DFT results

r2SCAN predicts that AgBiZnO4 (Imma) has a total solar absorptance of an opaque surface of 81 %, a daylight transmittance of a 10 nm film of 71 %, a hyperbolic window width of 0.00 eV and a mean imaginary part of the interband dielectric function from 800 to 2500 nm of 4.1.

r2SCAN gives BaSi6ON8 (Imm2, orthorhombic) a computed direct band gap deformation potential ∂Eg,dir/∂ln V of -1.22 eV and a K of 178 GPa.

r2SCAN+U predicts that MnTi2SbO8 (Cmmm, orthorhombic) has an effective mass of electrons of 2.70 mₑ.

r2SCAN gives SrPt2Au3 (P6/mmm, hexagonal) a R(450 nm) of 50 %, a R(550 nm) of 52 %, a R(633 nm) of 55 % and a R(650 nm) of 57 %.

r2SCAN gives LaMn2Si2B (P4/mmm) a density of states at the Fermi level of 0.30 per eV per atom.

r2SCAN predicts that Rb3Rh2O4 (Cmcm, orthorhombic) has an effective mass of electrons of 9.90 mₑ.

r2SCAN gives ScNi2As2 (P4/nmm) a L* value of 78, a CIELAB a* (+ red, − green) of 3, a CIE b* of 8 and a C* (CIELAB color) of 8.

r2SCAN+U predicts that SrMnSbO6 (P312, trigonal) has a Vzz(O) of 6.38 ×10²¹ V/m², an O quadrupolar asymmetry parameter ηQ of 0.63, a magnitude of the O quadrupole coupling constant of 3.95 MHz and a highest O NQR frequency of 1.11 MHz.

r2SCAN gives LiAg3HfS4 (P-43m, cubic) a Hf–S nearest-neighbor distance of 2.44 Å, an Ag–S nearest-neighbor distance of 2.55 Å and a Li–S nearest-neighbor distance of 2.77 Å.

r2SCAN gives SrZnO2 (R-3m, rhombohedral) an elastic stiffness C11 of 85.3 GPa, an elastic stiffness C12 of 35.2 GPa, an elastic stiffness C13 of 51.3 GPa, an elastic stiffness C33 of 194 GPa, an elastic stiffness C44 of 3.2 GPa and an elastic stiffness C14 of -2.8 GPa.

r2SCAN+rVV10 gives GaMo4Te8 (F-43m) a Ga 4s electron count per atom (filled states) of 1.2, an occupied Ga 4s band centre relative to the VBM of -7.30 eV, a Ga 4p electron count per atom (filled states) of 2.0, a Mo 4d electron count per atom (filled states) of 5.4, an occupied Mo 4d band centre relative to the VBM of -2.08 eV and a Te 5s electron count per atom (filled states) of 1.7.

r2SCAN gives NbPtAl (P6_3/mmc, hexagonal) a density of states at the Fermi level of 0.61 per eV per atom.

r2SCAN predicts that YIr6Si4 (P-6m2, hexagonal) has a ħω_p (intraband, unscreened) of 2.76 eV, a smallest principal Drude plasma energy ħω_p of 2.47 eV, a lowest plasmon energy ħω_pl of 22.15 eV, a total solar absorptance of an opaque surface of 50 %, a daylight transmittance of a 10 nm film of 24 % and a hyperbolic window width of 0.00 eV.

r2SCAN+rVV10 predicts that KInSe2 (C2/c, monoclinic) has a mean atoms-in-molecules (AIM) basin volume for K of 22.5 Å^3, a mean atoms-in-molecules (AIM) basin volume for In of 20.6 Å^3 and a mean atoms-in-molecules (AIM) basin volume for Se of 40.9 Å^3.

r2SCAN+U gives W2O2(PO4)(P2O7) (P-1) a bulk elastic modulus of 36 GPa.

r2SCAN+U predicts that CsMnTiOF5 (Imma, orthorhombic) has a computed bandgap energy of 2.39 eV.